Computed values

| Crystal | Space group | Case | Functional | Remark | Result |
|---|---|---|---|---|---|
| monoclinic Ba2CoSi2O7 | - | neutral H in an interstitial position (H_i), 24-atom cell, μ_i = μ_i(pure element) | r²SCAN+rVV10 | - | defect formation energy 1.71 eV |
| InSbTe2 | #123 | Si at the Sb position (Si_Sb), 1 in every 8 substituted | DFT (r2SCAN) | - | length of lattice vector a 4.433 Å; lattice parameter c 6.189 Å; average of the 6 shortest interatomic distances from the doping site 2.997 Å; ΔV/V (per-atom volumes) -1.672 % |
| PbSnSSe | #8 | As at the S position (As_S) (site 1 of 2), 1 in every 9 substituted | DFT (r2SCAN) | - | calculated ε(lowest unoccupied) − ε(highest occupied) 0.000 eV |
| stannite Cu2CdGeTe4 | - | Mn at the Cd position (Mn_Cd), 1 in every 5 substituted | DFT-PBEsol | doubtful: the moment doesn't fit the electron count, so bands are partly filled on this k-mesh | net spin magnetic moment per cell 4.478 Bohr magnetons; largest on-site spin moment 4.118 Bohr magnetons |
| CaSn2Bi2 | #63 | neutral missing Sn atom (v_Sn) (site 1 of 2), 30-atom cell, μ_i = μ_i(pure element) | MS-B86bl | doubtful: it includes the strain energy of another functional's geometry | defect formation energy 0.76 eV |
| ordered Hf0.25Zr0.75O2 | #121 | - | SevenNet-l3i5 (machine-learned potential) | - | volume per atom 11.6 Å3/atom |
| WPd3 | #59 | (100) surface plane, thickness t = 6.8 Å | hybrid DFT (HSE06) | - | E_vac − E_F 5.04 eV |
| HgZn4STe4 | #160 | (11-20) surface plane, thickness t = 8.5 Å | r²SCAN+rVV10 | - | calculated E_gap 1.81 eV |
| Co2AlGe | #123 | In at the Ge position (In_Ge), 1 in every 8 substituted | OFR2 | doubtful: the cells may be in different spin or electronic states, so their differences needn't come from the stated change | DOS within ~0.4 eV of E_F 0.365 states/eV per atom |
| BaSrPt | #216 | Au at the Pt position (Au_Pt), 1 in every 8 substituted | hybrid DFT (HSE06) | - | calculated ε(lowest unoccupied) − ε(highest occupied) 0.000 eV |
| Ba2Pd6CuP | R-3m | (11-20) surface, 6.8 Å film | DFT (r2SCAN) | - | γ_surf 0.94 J m⁻² |
| WC-type HfS | P-6m2 | (11-20) surface, 11.7 Å film | DFT (LDA) | - | calculated E_gap 0.00 eV |
| Ta2W2MoS10 | #8 | 2D form, 2 monolayers | optB88-vdW | doubtful | E_vac − E_F 5.73 eV |
| ordered Mg0.2Cd0.8O | #139 | (110) surface plane, thickness t = 4.6 Å | HISS | - | calculated E_gap 2.08 eV |
| NbS3-I | P-1 | sheet, 2 layers | rev-vdW-DF2 | - | energy of cleavage 0.33 J m⁻² |
| Ta2CrSe6 | #12 | - | PBEsol+DMFT | - | maximum PM-phase persistent d-shell moment 2.943 Bohr magnetons; maximum equal-time d-shell moment 3.239 Bohr magnetons |
| InGa6As4Sb3 | #1 | neutral missing As atom (v_As) (site 4 of 4), 28-atom cell, μ_i = μ_i(pure element) | PET-OMat-S+D3(BJ) (machine-learned potential) | - | defect formation energy 2.28 eV |
| Ru2CoAl2 | #139 | - | DFT (r2SCAN) | - | length of lattice vector a 3.080 Å; lattice parameter c 14.02 Å; density 7.864 g/cc; average distance from each atom to its closest neighbor 2.530 Å; shortest interatomic distance d_min 2.506 Å |
| LaNiCu2 | #2 | (001) surface plane, thickness t = 12.0 Å | DFT (r2SCAN) | - | E_vac − E_F 3.89 eV |
| NiAgCu2In2 | P3m1 | (11-20) surface, 8.8 Å film | hybrid DFT (HSE06) | doubtful: it includes the strain energy of another functional's geometry | γ_surf 0.96 J m⁻² |
| LiMgFeO3 | #5 | - | PBEsol+U | - | largest on-site spin moment 4.305 Bohr magnetons |
| LaRh2CoGa4 | #166 | (11-20) surface plane, thickness t = 6.2 Å | DFT (r2SCAN) | - | γ_surf 1.39 J m⁻² |
| layered perovskite NaLaTiO4 | - | - | hybrid DFT (HSE06) | - | calculated E_gap 4.25 eV |
| MnFe3PdNi | #6 | Au at the Pd position (Au_Pd), 1 in every 6 substituted | DFT-PBEsol | doubtful: the cell isn't fully relaxed | DOS within ~0.4 eV of E_F 1.038 states/eV per atom; spin polarisation of the electronic states near the Fermi level -12.89 %; net spin magnetic moment per cell 33.33 Bohr magnetons; largest on-site spin moment 2.542 Bohr magnetons |
| Zn3STeSe | Cc | - | PET-MAD-S 1.6 (machine-learned potential) | - | shear modulus (VRH average) 28.82 GPa; Hill-averaged Young's modulus 74.33 GPa; largest normal-mode wavenumber at the simulation cell's Brillouin-zone center 292.5 cm^-1; ΔE_mix vs. Cc Zn3SSe2 and Cc Zn3STe2 8.708 meV per atom; isotropic Poisson ratio (VRH) 0.290; longitudinal wave speed c_L in a polycrystal 4.349 km/s |
| KNaZnSe2 | #15 | (001) surface plane, thickness t = 8.1 Å | hybrid DFT (HSE06) | - | calculated direct band gap 2.813 eV |
| Li3SbNi2O6 | C2/m | (010) surface, 8.9 Å film | hybrid DFT (HSE06) | - | largest on-site spin moment 1.722 Bohr magnetons |
| K2TaNbO6 | #44 | neutral missing O atom (v_O) (site 2 of 3), 30-atom cell, μ_i = μ_i(pure element) | MACE-MPA-0 (machine-learned potential) | - | defect formation energy 5.18 eV |
| BaMg2Si2 | #139 | (100) surface plane, thickness t = 13.8 Å | DFT (r2SCAN) | - | average distance from each atom to its closest neighbor 2.740 Å; film thickness (nucleus to nucleus) 11.68 Å; shortest interatomic distance d_min 2.395 Å |
| Nb2W4Mo3 | #164 | (10-10) surface plane, thickness t = 7.8 Å | SG4 | - | γ_surf 3.57 J m⁻² |
| Mn3Pd4Zn | #139 | neutral missing Mn atom (v_Mn) (next to 4 Mn and 8 Pd), 32-atom cell, μ_i = μ_i(pure element) | DFT (r2SCAN) | - | defect formation energy 1.90 eV |
| Pd2B | #58 | (010) surface plane, thickness t = 12.7 Å | optB88-vdW | - | DOS within ~0.2 eV of E_F 0.312 states/eV per atom |